Computed values

With r2SCAN, we obtain for NbVMo intermetallic (I4mm, No. 107) an EFG Vzz (Nb) of -3.02 ×10²¹ V/m², an asymmetry parameter of the electric field gradient at Nb of 0.00, a size of the Nb NMR quadrupolar coupling CQ of 23.4 MHz, a highest NQR transition frequency for Nb of 3.90 MHz, an EFG Vzz (V) of 0.46 ×10²¹ V/m² and an asymmetry parameter of the electric field gradient at V of 0.00. Calculations on Ti6Ir5Cu intermetallic (Immm, No. 71) with r2SCAN yield an EFG Vzz (Cu) of 4.28 ×10²¹ V/m², an asymmetry parameter of the electric field gradient at Cu of 0.06, a size of the Cu NMR quadrupolar coupling CQ of 22.8 MHz and a highest NQR transition frequency for Cu of 11.4 MHz. Calculations on BiCoRuO6 (P312) with r2SCAN+U yield an EFG Vzz (Bi) of -8.55 ×10²¹ V/m², an asymmetry parameter of the electric field gradient at Bi of 0.00, a size of the Bi NMR quadrupolar coupling CQ of 87.2 MHz, a highest NQR transition frequency for Bi of 14.5 MHz, an EFG Vzz (Co) of 0.11 ×10²¹ V/m² and an asymmetry parameter of the electric field gradient at Co of 0.00. With r2SCAN+U, we obtain for the calcium iron palladium oxide Ca2FePdO6 (P2_1/c, No. 14) an EFG Vzz (Ca) of -2.22 ×10²¹ V/m², an asymmetry parameter of the electric field gradient at Ca of 0.48, a size of the Ca NMR quadrupolar coupling CQ of 2.19 MHz, a highest NQR transition frequency for Ca of 0.459 MHz, an EFG Vzz (Fe) of -1.19 ×10²¹ V/m² and an asymmetry parameter of the electric field gradient at Fe of 0.33. With r2SCAN, we obtain for CuAl3 (P42/n) an EFG Vzz (Cu) of -1.36 ×10²¹ V/m², an asymmetry parameter of the electric field gradient at Cu of 0.29, a size of the Cu NMR quadrupolar coupling CQ of 7.24 MHz and a highest NQR transition frequency for Cu of 3.67 MHz. Calculations on CaZn4Sn3 intermetallic (P4/mmm, No. 123) with r2SCAN yield an EFG Vzz (Ca) of 0.19 ×10²¹ V/m², an asymmetry parameter of the electric field gradient at Ca of 0.00, a size of the Ca NMR quadrupolar coupling CQ of 0.186 MHz, a highest NQR transition frequency for Ca of 0.040 MHz, an EFG Vzz (Zn) of -1.82 ×10²¹ V/m² and an asymmetry parameter of the electric field gradient at Zn of 0.48. With r2SCAN, we obtain for La2Pd2SiAs (P-6m2) an EFG Vzz (La) of -3.69 ×10²¹ V/m², an asymmetry parameter of the electric field gradient at La of 0.00, a size of the La NMR quadrupolar coupling CQ of 18.4 MHz, a highest NQR transition frequency for La of 3.94 MHz, an EFG Vzz (Si) of -1.37 ×10²¹ V/m² and an asymmetry parameter of the electric field gradient at Si of 0.00. Calculations on K2O12Te3Th (Pnma, No. 62) with r2SCAN yield an EFG Vzz (Th) of -16.1 ×10²¹ V/m², an asymmetry parameter of the electric field gradient at Th of 0.62, a size of the Th NMR quadrupolar coupling CQ of 1214 MHz and a highest NQR transition frequency for Th of 342 MHz. With r2SCAN, we obtain for C2SbTeTi4 (P-6m2, No. 187) an EFG Vzz (C) of 0.19 ×10²¹ V/m², an asymmetry parameter of the electric field gradient at C of 0.00, an EFG Vzz (Sb) of -26.6 ×10²¹ V/m², an asymmetry parameter of the electric field gradient at Sb of 0.00, a size of the Sb NMR quadrupolar coupling CQ of 349 MHz and a highest NQR transition frequency for Sb of 105 MHz. With r2SCAN, we obtain for tetragonal DyNbO4 an EFG Vzz (Nb) of 8.33 ×10²¹ V/m², an asymmetry parameter of the electric field gradient at Nb of 0.00, a size of the Nb NMR quadrupolar coupling CQ of 64.4 MHz, a highest NQR transition frequency for Nb of 10.7 MHz, an EFG Vzz (O) of 1.54 ×10²¹ V/m² and an asymmetry parameter of the electric field gradient at O of 0.15. Calculations on SrLaY2Ru intermetallic (P4/mmm, No. 123) with r2SCAN yield an EFG Vzz (Sr) of -0.70 ×10²¹ V/m², an asymmetry parameter of the electric field gradient at Sr of 0.00, a size of the Sr NMR quadrupolar coupling CQ of 5.13 MHz, a highest NQR transition frequency for Sr of 0.856 MHz, an EFG Vzz (La) of -2.85 ×10²¹ V/m² and an asymmetry parameter of the electric field gradient at La of 0.00. With r2SCAN, we obtain for the palladium indium iridium oxide PdInIrO6 (P-31c, No. 163) an EFG Vzz (In) of -1.29 ×10²¹ V/m², an asymmetry parameter of the electric field gradient at In of 0.00, a size of the In NMR quadrupolar coupling CQ of 24.0 MHz, a highest NQR transition frequency for In of 4.01 MHz, an EFG Vzz (O) of -11.0 ×10²¹ V/m² and an asymmetry parameter of the electric field gradient at O of 0.29. Calculations on F6GePt (C2/m, No. 12) with r2SCAN+rVV10 yield an EFG Vzz (Ge) of -15.6 ×10²¹ V/m², an asymmetry parameter of the electric field gradient at Ge of 0.06, a size of the Ge NMR quadrupolar coupling CQ of 73.9 MHz and a highest NQR transition frequency for Ge of 12.3 MHz. With r2SCAN, we obtain for Ca3P4Si (Pnma, No. 62) an EFG Vzz (Si) of -2.58 ×10²¹ V/m² and an asymmetry parameter of the electric field gradient at Si of 0.55. With r2SCAN, we obtain for SrCu2Zn2 intermetallic (I4/mmm, No. 139) an EFG Vzz (Sr) of 2.63 ×10²¹ V/m², an asymmetry parameter of the electric field gradient at Sr of 0.00, a size of the Sr NMR quadrupolar coupling CQ of 19.4 MHz, a highest NQR transition frequency for Sr of 3.24 MHz, an EFG Vzz (Cu) of -2.41 ×10²¹ V/m² and an asymmetry parameter of the electric field gradient at Cu of 0.00. With r2SCAN+U, we obtain for FO3Ti2 (Pnnm, No. 58) an EFG Vzz (Ti) of 1.42 ×10²¹ V/m², an asymmetry parameter of the electric field gradient at Ti of 0.54, a size of the Ti NMR quadrupolar coupling CQ of 8.48 MHz, a highest NQR transition frequency for Ti of 1.76 MHz, an EFG Vzz (F) of 9.03 ×10²¹ V/m² and an asymmetry parameter of the electric field gradient at F of 0.04.